Calculated properties

Within r²SCAN, the N–B complex (NGe–BGe) in α-Ge (at the measured lattice, charge 0, C3v symmetry, atom: the defect's B, with 3 Ge as neighbours) is found to have a largest principal self-force constant with all other atoms frozen of 14.3 eV/Å², an intermediate principal value of the onsite force-constant tensor Φ_ii (all other atoms clamped) of 14.3 eV/Å² and an on-site IFC (softest axis, other atoms fixed) of 4.63 eV/Å². A Ga atom (bonded to 3 O and 1 H; to 4 O without the defect; 1.85 Å from the defect) at an O vacancy holding one H (charge +1; as H on metal; the missing O was bonded to 2 Ga and 1 Zn; nearest metals Ga at 1.8 Å, Ga at 1.9 Å, Zn at 2.2 Å, Ga at 2.9 Å and Zn at 3.4 Å) in amorphous In-Ga-Zn-O (In:Ga:Zn = 1:3:2) was studied in LAK on r2SCAN geometries (remark: such values missed their lab check; a learned potential made the glass; the sign means little, as η is near 1), where its gallium-71 quadrupolar coupling C_Q equals -38.4 MHz.